Computed values

Task: estimate the MACE-MPA-0 (machine-learned potential) result for CoPdS$_2$ [P-6m2].
Answer: elastic modulus C$_{44}$ 1.64 GPa, ν$_H$ 0.438, polycrystalline longitudinal elastic wave velocity v$_l$ 4.518 km s⁻¹, S-wave velocity of the polycrystalline material 1.496 km s⁻¹ and θ$_D$ from elastic constants 204.7 K

Q: What does SevenNet-l3i5 (machine-learned potential) give for CdAlAsTe [R3m] (at the lattice parameters of CdAlSbTe)?
A: The elastic modulus C$_{44}$ is 14.73 GPa, the ν$_H$ is 0.209, the polycrystalline longitudinal elastic wave velocity v$_l$ is 3.244 km s⁻¹, the S-wave velocity of the polycrystalline material is 1.968 km s⁻¹ and the θ$_D$ from elastic constants is 202.0 K.

Q: What does GGA-PBEsol give for CoPd$_7$ [Fm-3m]?
A: The elastic modulus C$_{44}$ is 100.0 GPa, the largest on-site spin moment is 2.164 μ_B, the ν$_H$ is 0.345, the polycrystalline longitudinal elastic wave velocity v$_l$ is 5.039 km s⁻¹, the S-wave velocity of the polycrystalline material is 2.449 km s⁻¹ and the θ$_D$ from elastic constants is 338.5 K.

Q: What does MACE-MPA-0 (machine-learned potential) give for Hg$_2$SiSe$_4$ [I-42m] (at the lattice parameters of Hg$_2$SiS$_4$)?
A: The elastic modulus C$_{44}$ is 17.25 GPa, the ν$_H$ is 0.426, the polycrystalline longitudinal elastic wave velocity v$_l$ is 3.029 km s⁻¹, the S-wave velocity of the polycrystalline material is 1.090 km s⁻¹ and the θ$_D$ from elastic constants is 125.4 K.

Task: estimate the SevenNet-0 (machine-learned potential) result for Pd$_2$Fe$_3$Ni$_2$ [R3m].
Answer: elastic modulus C$_{44}$ 25.68 GPa, ν$_H$ 0.353, polycrystalline longitudinal elastic wave velocity v$_l$ 4.302 km s⁻¹, S-wave velocity of the polycrystalline material 2.049 km s⁻¹ and θ$_D$ from elastic constants 294.1 K

Task: estimate the SevenNet-0 (machine-learned potential) result for Sr$_4$OSe$_3$ [P4/mmm].
Answer: elastic modulus C$_{44}$ 21.36 GPa, ν$_H$ 0.257, polycrystalline longitudinal elastic wave velocity v$_l$ 4.206 km s⁻¹, S-wave velocity of the polycrystalline material 2.406 km s⁻¹ and θ$_D$ from elastic constants 261.2 K

Task: estimate the PET-OMat-S (machine-learned potential) result for KScTe$_2$ [R-3m].
Answer: elastic modulus C$_{44}$ 17.23 GPa, ν$_H$ 0.258, polycrystalline longitudinal elastic wave velocity v$_l$ 3.513 km s⁻¹, S-wave velocity of the polycrystalline material 2.006 km s⁻¹ and θ$_D$ from elastic constants 206.8 K

Task: estimate the MACE-MPA-0 (machine-learned potential) result for Ag$_3$AsO$_3$ [R3c].
Answer: elastic modulus C$_{44}$ 15.07 GPa, ν$_H$ 0.368, polycrystalline longitudinal elastic wave velocity v$_l$ 3.133 km s⁻¹, S-wave velocity of the polycrystalline material 1.433 km s⁻¹ and θ$_D$ from elastic constants 196.3 K

Task: estimate the rVV10 result for Mo4S7Te [P3m1].
Answer: elastic modulus C$_{44}$ 13.76 GPa and ν$_H$ 0.242

Task: estimate the SevenNet-l3i5 (machine-learned potential) result for SrMnP [P4/nmm] (P = 4.5 GPa) (remark: doubtful: it relaxed to a cell whose proportions differ from the given one's by over 8%).
Answer: elastic modulus C$_{44}$ 14.38 GPa, ν$_H$ 0.315, polycrystalline longitudinal elastic wave velocity v$_l$ 4.875 km s⁻¹, S-wave velocity of the polycrystalline material 2.536 km s⁻¹ and θ$_D$ from elastic constants 313.4 K

Task: estimate the GGA-PBEsol result for In$_2$Al$_4$As$_5$Bi [P3m1].
Answer: elastic modulus C$_{44}$ 24.13 GPa, ν$_H$ 0.292, polycrystalline longitudinal elastic wave velocity v$_l$ 4.482 km s⁻¹, S-wave velocity of the polycrystalline material 2.431 km s⁻¹ and θ$_D$ from elastic constants 272.6 K

Task: estimate the PET-MAD-S 1.6 (machine-learned potential) result for BAl2P2As [P3m1].
Answer: elastic modulus C$_{44}$ 49.87 GPa, ν$_H$ 0.234, hardness (Vickers, empirical estimate) 8.955 GPa, polycrystalline longitudinal elastic wave velocity v$_l$ 7.496 km s⁻¹, S-wave velocity of the polycrystalline material 4.418 km s⁻¹ and θ$_D$ from elastic constants 552.4 K